Calculated properties

one Fe atom on free-standing monolayer 1H-MoTe2 with one Te vacancy in the upper face was studied in r2SCAN+rVV10 (remark: not checked against measurements; assumes that the spin changes freely), where its energy barrier for penetration through the sheet from above, measured from the landing site equals 2.89 eV and its penetration barrier from below, relative to the landing site equals 0.13 eV.

Within r2SCAN+rVV10, isolated Ir atom on suspended pristine graphene (remark: not checked against measurements) is found to have a barrier to cross the sheet from its landing position of 6.99 eV.

lone palladium adatom on suspended monolayer 1H-MoSe2 with one Mo and three of its coordinating Se atoms missing, cut from the upper surface was studied in HSE06+rVV10 on r2SCAN+rVV10 geometries (remark: not checked against measurements; leaving the opening costs more; this method shows no barrier at that structure), where its penetration barrier from below, relative to the landing site equals -0.03 eV.

one Sn atom on free-standing monolayer h-BN with a four-atom hole (one N and its three neighbours) whose 6 rim atoms are replaced by O was studied in HSE06+rVV10 on r2SCAN+rVV10 geometries (remark: not checked against measurements; assumes that the spin changes freely), where its barrier to cross the sheet from its landing position equals 1.24 eV.

Within RPBE on r2SCAN+rVV10 geometries, one Ag atom on free-standing pristine monolayer MoS2 in the 1H phase, under 6% biaxial tension (remark: not checked against measurements) is found to have a barrier to cross the sheet from its landing position of 2.65 eV.

Within RPBE on r2SCAN+rVV10 geometries, Y adatom on free-standing graphene with a tetravacancy (one C and its three nearest neighbours removed) (remark: not checked against measurements; a trap on the path costs more to leave; leaving the opening costs more) is found to have a barrier to cross the sheet from its landing position of 0.22 eV.

single Sb atom on freestanding pristine monolayer 1H-WSe2 was studied in HSE06+rVV10 on r2SCAN+rVV10 geometries (remark: not checked against measurements; assumes that the spin changes freely), where its barrier to cross the sheet from its landing position equals 5.16 eV.

Within RPBE on r2SCAN+rVV10 geometries, Ga (single atom) / free-standing 1L h-BN with one V_B (remark: not checked against measurements; leaving the opening costs more) is found to have a barrier to cross the sheet from its landing position of 0.72 eV.

Within HSE06+rVV10 on r2SCAN+rVV10 geometries, one Mg atom on free-standing monolayer 1H-MoTe2 with one Te vacancy in the upper face (remark: not checked against measurements; assumes that the spin changes freely) is found to have an energy barrier for penetration through the sheet from above, measured from the landing site of 3.34 eV and a penetration barrier from below, relative to the landing site of 1.41 eV.

one Hf atom on free-standing monolayer 1H-WS2 with one S vacancy in the upper face was studied in rev-vdW-DF2 on r2SCAN+rVV10 geometries (remark: not checked against measurements), where its energy barrier for penetration through the sheet from above, measured from the landing site equals 6.41 eV and its penetration barrier from below, relative to the landing site equals 2.92 eV.

Within r2SCAN+rVV10, Cs/1H-MoS2 free-standing monolayer with a four-S vacancy cluster made of two adjacent empty columns (one Cs atom) (remark: not checked against measurements) is found to have a barrier to cross the sheet from its landing position of 5.77 eV.

Within HSE06-D3(BJ) on r2SCAN+rVV10 geometries, a single F atom on a pristine freestanding 1H-WS2 monolayer (remark: r2SCAN+rVV10 missed the one such barrier measured; the atom probably desorbs more easily than it passes; partly strain, at r2SCAN+rVV10's lattice constant) is found to have an Ea for sheet penetration from the landing site of 3.62 eV.

Within rev-vdW-DF2 on r2SCAN+rVV10 geometries, one Cl atom on free-standing pristine monolayer h-BN (remark: r2SCAN+rVV10 missed the one such barrier measured; bonds of the sheet break open; the atom probably desorbs more easily than it passes; partly strain, at r2SCAN+rVV10's lattice constant) is found to have an Ea for sheet penetration from the landing site of 8.99 eV.

one Cu atom on free-standing graphene with a six-atom hole (one ring) whose 6 rim atoms are replaced by O was studied in rev-vdW-DF2 on r2SCAN+rVV10 geometries (remark: not checked against measurements), where its barrier to cross the sheet from its landing position equals 0.36 eV.

In adatom on porous free-standing graphene lacking one six-atom ring, the 6 dangling-bond edge atoms each capped by one H was studied in RPBE on r2SCAN+rVV10 geometries (remark: not checked against measurements), where its barrier to cross the sheet from its landing position equals 2.33 eV.

Within RPBE on r2SCAN+rVV10 geometries, isolated V atom on substrate-free 1H-WS2 single layer with a same-side S vacancy pair on nearest-neighbour sites of the upper face (remark: not checked against measurements) is found to have an energy barrier for penetration through the sheet from above, measured from the landing site of 3.29 eV and a penetration barrier from below, relative to the landing site of 1.49 eV.